{"formula": "CsCu2F3", "sg": "Immm", "xc": "HSE06 hybrid DFT", "transverse acoustic velocity vT in polycrystalline form [km/s]": 1.172, "θD from the mean sound velocity [K]": 150.9}
{"formula": "ordered Mg0.75Zn0.25Se", "sg": "R-3m", "xc": "LAK", "hole effective mass (harmonic mean over directions) [m₀]": 0.644}